Crystal & Symmetry & Method & Remark & Result \\
\hline
orthorhombic YRuSi & No. 62 & r²SCAN & - & frequency of the highest phonon mode 360 1/cm; mean vibrational frequency 196 1/cm; T$_{D}$ derived from the average phonon frequency 376 K; largest phonon band gap 51 1/cm; ZPE 36.4 meV per atom; heat capacity per unit mass at constant volume and 298 K 0.315 J g⁻¹ K⁻¹ \\
tetragonal Ag$_{2}$AuVS$_{4}$ & No. 121 & r²SCAN & has imaginary modes; may be too low, without LO-TO splitting & frequency of the highest phonon mode 461 1/cm \\
Y3AlTiS7 & P63 & r²SCAN & may be too low, without LO-TO splitting & frequency of the highest phonon mode 484 1/cm \\
brownmillerite Sr$_{2}$In$_{2}$O$_{5}$ & - & r²SCAN & - & frequency of the highest phonon mode 688 1/cm; mean vibrational frequency 273 1/cm; T$_{D}$ derived from the average phonon frequency 524 K; largest phonon band gap 16 1/cm; ZPE 50.8 meV per atom; heat capacity per unit mass at constant volume and 298 K 0.390 J g⁻¹ K⁻¹ \\
half-Heusler GdPtSb & - & r²SCAN & may be too low, without LO-TO splitting & frequency of the highest phonon mode 171 1/cm \\
Cu2AuPS4 & I-42m & r²SCAN & has imaginary modes & frequency of the highest phonon mode 488 1/cm; maximum longitudinal phonon frequency at the Gamma point 485 1/cm \\
monoclinic PbTi$_{2}$O$_{6}$ & No. 12 & r²SCAN & - & frequency of the highest phonon mode 853 1/cm; maximum longitudinal phonon frequency at the Gamma point 809 1/cm; mean vibrational frequency 362 1/cm; T$_{D}$ derived from the average phonon frequency 695 K; largest phonon band gap 0 1/cm; ZPE 67.3 meV per atom \\
Zr4CuP & P4/mcc & r²SCAN & - & frequency of the highest phonon mode 316 1/cm; mean vibrational frequency 170 1/cm; T$_{D}$ derived from the average phonon frequency 326 K; largest phonon band gap 23 1/cm; ZPE 31.6 meV per atom; heat capacity per unit mass at constant volume and 298 K 0.306 J g⁻¹ K⁻¹ \\
tetragonal ScSnNbO$_{6}$ & No. 102 & r²SCAN & - & frequency of the highest phonon mode 806 1/cm; mean vibrational frequency 373 1/cm; T$_{D}$ derived from the average phonon frequency 715 K; largest phonon band gap 18 1/cm; ZPE 69.3 meV per atom; heat capacity per unit mass at constant volume and 298 K 0.479 J g⁻¹ K⁻¹ \\
tetragonal YBi$_{2}$O$_{4}$Cl & No. 123 & r²SCAN & - & frequency of the highest phonon mode 591 1/cm; maximum longitudinal phonon frequency at the Gamma point 554 1/cm; mean vibrational frequency 264 1/cm; T$_{D}$ derived from the average phonon frequency 506 K; largest phonon band gap 0 1/cm; ZPE 49.0 meV per atom \\
tetragonal Na$_{6}$PbO$_{5}$ & No. 107 & r²SCAN & - & frequency of the highest phonon mode 567 1/cm; maximum longitudinal phonon frequency at the Gamma point 566 1/cm; mean vibrational frequency 257 1/cm; T$_{D}$ derived from the average phonon frequency 494 K; largest phonon band gap 38 1/cm; ZPE 47.9 meV per atom \\
orthorhombic barium cuprate (BaCuO$_{2}$) & No. 63 & r²SCAN & - & frequency of the highest phonon mode 633 1/cm; maximum longitudinal phonon frequency at the Gamma point 626 1/cm; mean vibrational frequency 255 1/cm; T$_{D}$ derived from the average phonon frequency 489 K; largest phonon band gap 7 1/cm; ZPE 47.4 meV per atom \\
olivine cobalt(III) phosphate & - & r2SCAN+U & - & frequency of the highest phonon mode 1173 1/cm; mean vibrational frequency 484 1/cm; T$_{D}$ derived from the average phonon frequency 929 K; largest phonon band gap 282 1/cm; ZPE 90.0 meV per atom; heat capacity per unit mass at constant volume and 298 K 0.639 J g⁻¹ K⁻¹ \\
rhombohedral KYTe$_{2}$ & No. 166 & r2SCAN+rVV10 & - & frequency of the highest phonon mode 197 1/cm; maximum longitudinal phonon frequency at the Gamma point 197 1/cm; mean vibrational frequency 108 1/cm; T$_{D}$ derived from the average phonon frequency 208 K; largest phonon band gap 0 1/cm; ZPE 20.2 meV per atom \\
tetragonal InMoSbO$_{6}$ & No. 102 & r²SCAN & - & frequency of the highest phonon mode 748 1/cm; maximum longitudinal phonon frequency at the Gamma point 746 1/cm; mean vibrational frequency 371 1/cm; T$_{D}$ derived from the average phonon frequency 711 K; largest phonon band gap 0 1/cm; ZPE 68.9 meV per atom \\
orthorhombic Bi$_{3}$CoO$_{7}$ & No. 40 & r2SCAN+U & - & frequency of the highest phonon mode 606 1/cm; mean vibrational frequency 306 1/cm; T$_{D}$ derived from the average phonon frequency 586 K; largest phonon band gap 0 1/cm; ZPE 56.8 meV per atom; heat capacity per unit mass at constant volume and 298 K 0.279 J g⁻¹ K⁻¹ \\
tetragonal Fr$_{2}$VCl$_{6}$ & No. 139 & r2SCAN+U+rVV10 & - & frequency of the highest phonon mode 366 1/cm; maximum longitudinal phonon frequency at the Gamma point 366 1/cm; mean vibrational frequency 149 1/cm; T$_{D}$ derived from the average phonon frequency 285 K; largest phonon band gap 63 1/cm; ZPE 27.6 meV per atom \\
orthorhombic Er$_{3}$O$_{2}$F$_{5}$ & No. 62 & r²SCAN & - & frequency of the highest phonon mode 628 1/cm; maximum longitudinal phonon frequency at the Gamma point 628 1/cm; mean vibrational frequency 284 1/cm; T$_{D}$ derived from the average phonon frequency 544 K; largest phonon band gap 7 1/cm; ZPE 52.8 meV per atom \\
trigonal BaPtV$_{2}$O$_{8}$ & No. 147 & r²SCAN & - & frequency of the highest phonon mode 960 1/cm; maximum longitudinal phonon frequency at the Gamma point 960 1/cm; mean vibrational frequency 393 1/cm; T$_{D}$ derived from the average phonon frequency 754 K; largest phonon band gap 230 1/cm; ZPE 73.1 meV per atom \\
monoclinic PtSnS$_{4}$ & No. 10 & r2SCAN+rVV10 & - & frequency of the highest phonon mode 351 1/cm; maximum longitudinal phonon frequency at the Gamma point 346 1/cm; mean vibrational frequency 236 1/cm; T$_{D}$ derived from the average phonon frequency 452 K; largest phonon band gap 29 1/cm; ZPE 43.8 meV per atom \\
SrSeO4 & Cmcm & r²SCAN & - & frequency of the highest phonon mode 944 1/cm; maximum longitudinal phonon frequency at the Gamma point 944 1/cm; mean vibrational frequency 369 1/cm; T$_{D}$ derived from the average phonon frequency 707 K; largest phonon band gap 353 1/cm; ZPE 68.6 meV per atom \\
tetragonal RbKCa$_{2}$Sb$_{2}$ & No. 99 & r2SCAN+rVV10 & - & frequency of the highest phonon mode 237 1/cm; mean vibrational frequency 109 1/cm; T$_{D}$ derived from the average phonon frequency 209 K; largest phonon band gap 8 1/cm; ZPE 20.3 meV per atom; heat capacity per unit mass at constant volume and 298 K 0.324 J g⁻¹ K⁻¹ \\
InTe2Se & P21/m & r2SCAN+rVV10 & - & frequency of the highest phonon mode 207 1/cm; mean vibrational frequency 104 1/cm; T$_{D}$ derived from the average phonon frequency 200 K; largest phonon band gap 21 1/cm; ZPE 19.4 meV per atom; heat capacity per unit mass at constant volume and 298 K 0.217 J g⁻¹ K⁻¹ \\
HfFeRuSn & F-43m & r²SCAN & may be too low, without LO-TO splitting & frequency of the highest phonon mode 235 1/cm \\